DFT results

crystal; space group; case; functional; remark; result
molybdenum; Im-3m, #229; interstitial F at the 1/2⟨111⟩ 71° mixed dislocation, b = 1/2⟨111⟩, line direction ⟨111⟩, slip plane (110), defect spacing of 8.1 Å along the line; PBEsol; the same calculation in r2SCAN missed its lab check in other metals; defect–dislocation interaction energy, with attraction counted as positive 2.95 eV
GaAs; F-43m; C on As's site at the As core of the 90° Shockley partial, Burgers vector 1/6⟨112⟩, line along ⟨110⟩, glide plane (111), core structure: glide set, with the double-period reconstruction, one defect per 16.0 Å of line; dielectric-dependent r²SCAN hybrid on r²SCAN geometries; "the same calculation in r2SCAN missed its lab check in Si; includes the potential of a charged line, which depends on the cell"; defect–dislocation binding energy for q = -1, positive for attraction 0.87 eV
ruthenium; P6_3/mmc, #194; Nb on Ru's site at the prismatic ⟨a⟩ edge dislocation, b = 1/3⟨11-20⟩, line direction [0001], slip plane (1-100), one defect per 8.5 Å of dislocation line; RPBE on PBEsol geometries; the same calculation in r2SCAN missed its lab check in other metals; defect–dislocation interaction energy, with attraction counted as positive 1.10 eV
silicon; Fd-3m, #227; interstitial K at the Frank partial of interstitial type, Burgers vector 1/3⟨111⟩, line along ⟨110⟩, fault plane (111), core structure: 5/7 ring, with every atom fourfold, one defect per 15.4 Å of line; HSE06 on r²SCAN geometries; the same calculation in r2SCAN missed its lab check; "dislocation binding energy with the Fermi level at the middle of the band gap, positive if attractive, defect charge +1 in the bulk and 0 at the dislocation core 2.76 eV; defect–dislocation binding energy for q = +1, positive for attraction 2.61 eV"
AlN; P63mc; Al vacancy at the threading edge (a-type) dislocation, Burgers vector 1/3⟨11-20⟩, line along [0001], glide plane (1-100), core structure: 4 ring, one defect per 10.0 Å of line; r2SCAN; "this method missed its lab check in Si; may include the metastable core's own relaxation"; "defect–dislocation interaction energy, attraction counted as positive, Fermi energy 0.56 eV above the valence band edge 6.29 eV; defect–dislocation interaction energy, attraction counted as positive, Fermi energy 3.09 eV above the valence band edge 4.07 eV"
gallium nitride; P6_3mc, #186; interstitial Mg at the threading edge (a-type) dislocation, Burgers vector 1/3⟨11-20⟩, line along [0001], glide plane (1-100), core structure: 8 ring, one defect per 10.4 Å of line; HSE06 on r²SCAN geometries; "the same calculation in r2SCAN missed its lab check in Si; the clean core has a lower form, which was corrected for; the core shifts or is rebuilt, so it depends on the defects' spacing"; "dislocation binding energy with the Fermi level at the middle of the band gap, positive if attractive, defect charge +2 in the bulk and 0 at the dislocation core 3.89 eV; defect–dislocation binding energy for q = +2, positive for attraction 3.83 eV"
silicon carbide; P6_3mc, #186; Ti on Si's site at the C core of the basal 90° Shockley partial, 4H polytype, Burgers vector 1/3⟨1-100⟩, line along ⟨11-20⟩, glide plane (0001), core structure: glide set, with the single-period reconstruction, one defect per 12.3 Å of line; dielectric-dependent r²SCAN hybrid on r²SCAN geometries; the same calculation in r2SCAN missed its lab check in Si; defect–dislocation binding energy for q = 0, positive for attraction 1.10 eV
Ge; Fd-3m; interstitial F at the 90° Shockley partial, Burgers vector 1/6⟨112⟩, line along ⟨110⟩, glide plane (111), core structure: glide set, with the double-period reconstruction, one defect per 16.1 Å of line; dielectric-dependent r²SCAN hybrid on r²SCAN geometries; "the same calculation in r2SCAN missed its lab check in Si; an electronic state is unsure"; defect–dislocation binding energy for q = -1, positive for attraction 0.65 eV
tungsten; Im-3m, #229; Cr on W's site at the 1/2⟨111⟩ screw dislocation, slip vector 1/2⟨111⟩, line sense along ⟨111⟩, one defect per 8.2 Å of dislocation length; RPBE on PBEsol geometries; the same calculation in r2SCAN missed its lab check; defect–dislocation interaction energy, with attraction counted as positive 0.16 eV
Cu; Fm-3m; Al on Cu's site at the 1/2⟨110⟩ edge dislocation, Burgers vector 1/2⟨110⟩, line along ⟨112⟩, glide plane (111), one defect per 8.7 Å of line; r²SCAN on PBEsol geometries; this method missed its lab check; defect–dislocation interaction energy, with attraction counted as positive 0.12 eV
iridium; Fm-3m, #225; Ti on Ir's site at the 1/2⟨110⟩ 60° dislocation, b = 1/2⟨110⟩, line direction ⟨110⟩, slip plane (111), defect spacing of 8.1 Å along the line; RPBE on PBEsol geometries; the same calculation in r2SCAN missed its lab check in other metals; defect–dislocation interaction energy, with attraction counted as positive 0.38 eV